Calculated properties

HfO2 [Pca21], Ir on Hf's site, with the pure elements as reservoirs
functional: HSE06
remark: an unsure finite-size correction; a hybrid suits this metal reservoir poorly; not checked against measurements
energy of formation for net charge -5 with the electron chemical potential at the VBM: 31.10 eV

Au [Fm-3m], S on Au's site
functional: r2SCAN
remark: the same calculation in PBEsol missed its lab check
V_rel: 3.1 Å3
slope of the defect formation energy versus biaxial strain in the (111) plane (tensile positive): -16 meV/%
dE_f/dε for uniaxial stress ∥ [100] (ε > 0 in tension, min. over orientations): -2 meV/%
strain sensitivity of the defect formation energy under [100] uniaxial tensile stress, signed maximum over orientations: -2 meV/%

amorphous SiO2 with 1.4 free OH per nm², etch step (*O)2Si(OH)2 + H2O(g) → (*O)Si(OH)3 + *OH (H2O breaking the Si-O back bond, with a neighbouring group of the surface as the proton's relay; once the site has reacted with 1 H2O), at the Si that starts bonded to O at 1.61, O at 1.62, O at 1.63 and O at 1.63 Å, whose 1.63 Å bond breaks, 1.45 nm² cell
functional: HSE06-D3(BJ)//r2SCAN+rVV10
remark: r2SCAN+rVV10 missed its lab check on barriers; one patch of a glass that a learned potential made; one site of one small amorphous model; the surface is metastable, as it has a lower form
E_a (from the adsorbed state): 2.61 eV
ΔE_TS vs. isolated reactants: 2.03 eV
ΔE‡_rev: 2.22 eV

beta-Si3N4 (0001) (clean surface), F atom (bonded to C; F-C 1.39 Å; one of 3 alike) of intact adsorbed hexafluorobutadiene, surface coverage 0.67 nm⁻²
functional: PBEsol ΔSCF on r2SCAN+rVV10 geometries
remark: not checked against measurements; the surface is metastable, as it has a lower form; at best metastable, as a reacted form is lower
F 1s core-electron binding-energy shift relative to molecular C4F6 in the gas phase, F bound to C, mean over 3 atoms: -2.25 eV

protonolysis reaction Ti(CH3)Cl3(g) + HI(g) → TiCl3I(g) + CH4(g)
functional: r2SCAN-D4//ωB97X-D3(BJ)
remark: the same calculation in ωB97M-V missed its lab check on activation energies
enthalpic barrier at 298 K from infinitely separated reactants along the singlet reaction path: 44.5 kJ mol⁻¹

amorphous indium zinc oxide with an atomic In:Zn ratio of 1:3, O atom (bonded to 2 In and 2 Zn; 3.58 Å from the defect) at an O vacancy holding two H (charge +2; as one H on metal and a hydroxyl; the missing O was bonded to 3 In and 1 Zn; nearest metals Zn at 1.7 Å, In at 2.0 Å, In at 2.6 Å, In at 3.0 Å and In at 3.6 Å)
functional: HSE06 on r2SCAN geometries
remark: such values missed their lab check; a learned potential made the glass
C_Q (e²qQ/h) of ¹⁷O: -2.12 MHz

substitutional gallium (Ga_Hf) near the interface in an amorphous HfO2-on-InGaZnO4 stack, both layers amorphous, a-HfO2 side, 1.7 Å from interface 2, site with 6 O nearest neighbors
functional: HSE06
remark: one site in one model; shallow levels aren't counted
q(E_F = E_VBM), a-InGaZnO4: 1 e
equilibrium charge state at E_F = E_C in a-InGaZnO4: -1 e

interstitial H in amorphous In-Ga-Zn oxide (In:Ga:Zn = 3:1:1), 168-atom sample no. 2
functional: HSE06
remark: a learned potential made the glass; the activation energy is too high, to judge by measurements
effective long-range hopping barrier with the deepest site as energy zero, charge +1: 1.30 eV

amorphous Al2O3/amorphous InGa3Zn2O8 heterostructure, O atom (bonded to 2 Al at 1.74 to 1.82 Å and 1 Ga at 1.83 Å; 4.8 Å from the defect's centre; 0.2 Å into the amorphous Al2O3 from the interface) at an O vacancy (charge 0; 0.2 Å into the amorphous InGa3Zn2O8 from the interface) in a stack
functional: HSE06
remark: one small model of the interface
q_O (IAO, ground state): -0.87 e

the reaction 1/2 [Cu(iPr-amd)]2(g) + 1/4 O2(g) → Cu(s) + CH3CH(CH3)NC(CH3)NC(CH3)CH3(g) + 1/2 H2O(g), iPr-amd: N,N'-diisopropylacetamidinate
functional: optB88-vdW//rev-vdW-DF2
remark: this method missed its lab check, putting depositions too far uphill
reaction energy without zero-point or thermal corrections: -0.64 eV
ΔG at 200 °C with each gas at 1 bar: -1.45 eV
ΔG at 300 °C with each gas at 1 bar: -1.61 eV
ΔG at 400 °C with each gas at 1 bar: -1.77 eV

clean Si(001)-2×1, strained by +1.5% in its plane, reaction SiH3CH3(g) → SiH2CH3* + H* (dissociative adsorption) at the two atoms of one dimer (bare Si and bare Si), 2.44 nm² cell
functional: transition-state theory on HSE06-D3(BJ)//r2SCAN+rVV10
remark: r2SCAN+rVV10 missed its lab check on barriers
log10 of the rate coefficient in s⁻¹ for crossing the barrier out of the adsorbed state at 400 °C: 9.8
log10 of the rate coefficient in s⁻¹ for crossing the barrier out of the adsorbed state at 600 °C: 10.3

near-interface indium dangling bond (backed by two phosphorus atoms and one oxygen atom) in a stack of Al2O3 on indium-terminated InP(001), 0.5 Å into the InP from interface 1, the upper cation-terminated (001) face of InP against Al2O3, total charge 0, reaction: In-H → bare In + H on a nearby anion
functional: r2SCAN + harmonic transition-state theory
remark: one path at one site in one model; only H's modes are counted; no tunnelling; not checked against measurements
hydrogen-to-deuterium isotope effect on the forward reaction rate at 125 °C: 1.8
hydrogen-to-deuterium isotope effect on the forward reaction rate at 400 °C: 1.6
H/D KIE for the reverse step at 125 °C: 4.5
H/D KIE for the reverse step at 400 °C: 2.5

gaseous phosphorus trifluoride (PF3), P atom (bonded to 3 F), isolated molecule
functional: all-electron r2SCAN ΔSCF on r2SCAN+rVV10 geometries
E_B(P 2p3/2) − E_B(P 2p3/2 of P bonded to 3 H in gas-phase PH3): 4.44 eV

IrH4F2···AlH2F product complex formed by gas-phase ligand exchange between IrH3F3 and AlH3, 2S + 1 = 4
functional: ωB97X-D3(BJ)
r(Al–F) for the bond made in the reaction: 1.66 Å
Al–F Mayer BO (bond made in the reaction): 1.09

corundum (Al2O3), substitutional Zr on the Al site paired with substitutional Mg on the Al site, charge -1, spin 1/2, about C1 symmetry, nucleus: Al with 6 O at 1.80 to 2.00 Å, 3.27 Å from the atom with the most spin
functional: DD-PBE0 on HSE06 geometries
²⁷Al quadrupolar coupling constant: -4.47 MHz
spin-up minus spin-down electron count in the atom's Voronoi cell: 0.005 electrons

H3O⁺-assisted Ge–Si bond oxidation by H2O2 in aqueous solution for the Ge(SiH3)(OH)2-SiH3 cluster model of SiGe, 3 extra waters included explicitly, relative to the preassociated etchant at 1 M, multistep oxidation path
functional: ωB97M-V/SMD//B3LYP-D4
remark: this method missed its lab check
electronic energy of the third transition state relative to the separated reactants (2 Ge-O bonds form, O-O breaks and 2 H transfers): 8.9 kJ/mol

the transition state of the gas-phase protolysis Ti(CH3)Cl3 + CH3OH → Ti(CH3O)(CH3)Cl2 + HCl, singlet path
functional: ωB97X-D3(BJ)
imaginary frequency ν‡ (absolute value): 644 cm-1
Hirshfeld fragment charge (first reactant): -0.07 e

amorphous gallium zinc oxide with an atomic Ga:Zn ratio of 1:2, Ga atom (bonded to 4 O at 1.79 to 1.89 Å), defect-free, melt-quenched sample 5
functional: HSE06 on r2SCAN geometries
remark: such values missed their lab check; a learned potential made the glass; the sign means little, as η is near 1
C_Q(⁷¹Ga): -20.1 MHz

Ge diffusion along the Σ7 (21-30)[0001] symmetric tilt grain boundary in hcp Ru
functional: RPBE
remark: the same calculation in r2SCAN missed its lab check
diffusion activation energy along [0001], including any defect formation: 2.15 eV
diffusion activation energy along [4-510], including any defect formation: 3.25 eV

wurtzite ZnO, substitutional Mo on the Zn site, charge +3, spin 1/2, about Cs symmetry, nucleus: O with 3 Zn at 1.95 to 1.98 Å and 1 Mo at 2.16 Å, 2.16 Å from the atom with the most spin
functional: HSE06
remark: the sign means little, as η is near 1
¹⁷O quadrupole coupling constant: 0.47 MHz
η: 1

cubic BN [F-43m, No. 216], B monovacancy paired with substitutional Si on the B site, ground-state configuration in each charge state
functional: HSE06
remark: not checked against measurements
lowest eigenvalue of the elastic dipole tensor in charge state -1, with the Fermi level at the VBM (positive for lattice expansion): 12.7 eV
P_2 (principal elastic dipole components ordered P_1 ≤ P_2 ≤ P_3, positive = expansive), q = -1, E_F = E_VBM: 23.9 eV
largest elastic dipole eigenvalue at charge -1, Fermi energy at the valence-band maximum (positive if the lattice expands): 24.8 eV

single S adatom on a MoTe2 monolayer
functional: rev-vdW-DF2
remark: not checked against measurements
E_ads (vs. isolated atom, negative = bound): -2.173 eV

O-vacancy defect in low-density a-InGaZnO4 (4.75 g cm⁻³), mean of the values at the individual sites
functional: HISS + transition-state theory with r2SCAN prefactors
remark: a learned potential made the glass; not checked against measurements; in r2SCAN it would probably ionise first at most sites; a larger cell would probably lower r2SCAN's barrier at most sites
log10 k_hop(100 °C) in s⁻¹, minimum-E_m vacancy jump, vacancy charge 0: -10.3
log10 k_hop(250 °C) in s⁻¹, minimum-E_m vacancy jump, vacancy charge 0: -3.4
log10 k_hop(400 °C) in s⁻¹, minimum-E_m vacancy jump, vacancy charge 0: 0.4

zincblende GaP, substitutional H on the P site, charge-neutral defect, H relaxed from the lattice site to an interstitial-like position next to a vacancy
functional: PBEsol (partly with r2SCAN force constants) + T-matrix
remark: not checked against measurements
lowest resonance frequency in phonon scattering from the phase shifts, including broad resonances: 2.0 THz

alpha-Ga2O3 [R-3c, No. 167], interstitial Ni, charge state +2, 2 unpaired electrons, free-carrier scattering neglected, defect concentration 1 × 10²⁰ cm⁻³, directionally averaged
functional: PBEsol (partly with r2SCAN force constants) + T-matrix and Boltzmann transport
remark: the same calculation in r2SCAN missed its lab check on dopants that give free carriers; the defect's scattering is probably a little low; leaves out scattering by the defect's spin or reorientation
lattice thermal conductivity κ_L at 200 K: 18.9 W/mK
lattice thermal conductivity κ_L at 400 K: 9.37 W/mK
lattice thermal conductivity κ_L at 600 K: 6.43 W/mK

alpha-GaN, substitutional Mg on the Ga site paired with substitutional Ge on the Ga site, charge 0, C1 symmetry, local vibrational mode: the 2nd highest of 4, in a phonon gap
functional: r2SCAN
remark: its lab check passed, but had no case like this
Δω_harm (²⁴Mg → ²⁶Mg at the defect Mg): -5.9 cm-1

unsupported 3-cation-layer (100) slab cleaved from ferroelectric o-ZrO2 (Pca21), polar axis ∥ c, adsorbate-free
functional: LDA on r2SCAN+rVV10 geometries
remark: not checked against measurements; it may have no barrier to the lower form; only metastable
surface energy σ (mean of both faces): 2.06 J m⁻²
energy measured from that of the bulk P21/c monoclinic structure: 1141.6 meV per cation
size of the vacuum-level shift from one face to the other: 0.21 eV

zinc-blende InP [F-43m], C on P's site next to P on In's site, charge +1, C3v symmetry, local vibrational mode: the 2nd highest of 8 found about its light atoms, 2-fold degenerate
functional: r2SCAN
remark: further local modes may be missing
harmonic frequency: 456 cm-1
harmonic frequency calculated in the 64-atom host supercell with one k-point: 454 cm-1
harmonic wavenumber ν̃ with the defect's carbon-12 atom replaced by carbon-13: 441 cm-1

amorphous GeS2, reaction S-S + H2O → S-OH + H-S of one molecule with one S-S bond, at one 2.05 Å bond picked for a low product, with the attacked S bonded to 2 S, and the leaving S to 1 S and 1 Ge at an angle of 98° to the bond, in the product
functional: r2SCAN+rVV10
remark: a learned potential made the glass
distance between the attacked and leaving S atoms: 3.36 Å
d(S–O) between the attacked atom and the O from the molecule: 1.65 Å
distance d(O–H) between the molecule's O and the H being transferred: 5.40 Å
r(leaving S···transferred H): 1.35 Å

aqueous half-reaction [WO3F(OH)]²⁻ + H2O + e⁻ ⇌ [WO2F(OH)3]³⁻
functional: PBE0-D3(BJ)/SMD//B3LYP-D4 with 12 explicit outer waters
remark: the method's mean absolute error on like measurements is 0.19 V
E° vs SHE: -1.63 V

tetragonal ordered Ga0.5Al0.5Sb [P-4m2, No. 115], substitutional Si on the Al site, atomically ordered alloy, each species in equilibrium with its pure elemental phase
functional: rev-vdW-DF2 with HSE06 band edges
remark: not checked against measurements
midgap formation energy: 1.02 eV
favoured charge state with the Fermi energy at the middle of the band gap: 1 e

reaction Al(iPr-amd)(CH3)* → Al(CH3)* + iPr-amd* on Al/Cu-terminated θ-CuAl2(101), iPr-amd: N,N'-diisopropylacetamidinate
functional: optB88-vdW//rev-vdW-DF2
remark: the same calculation in rev-vdW-DF2 missed its lab check; the surface itself rearranges
activation energy from the adsorbed reactant: 1.26 eV